Computed values

Task: estimate the r2SCAN+rVV10 result for tetrakis(dimethylamido)hafnium adsorbed on a full inhibitor layer of aniline (bound by aniline → C6H6N* + H*; 2.7 per nm²) on NiSi(010) without adsorbates, in the Pnma convention that takes b as the shortest axis (lateral cell area: 1.13 nm²) (remark: the slab has a lower form).
Answer: nearest-neighbour distance from the molecule's H to surface Ni 2.90 Å, vertical position of the precursor's Hf atom relative to the topmost non-hydrogen atom of the unperturbed layer, positive above 1.5 Å and Bader net charge of the adsorbate -0.04 e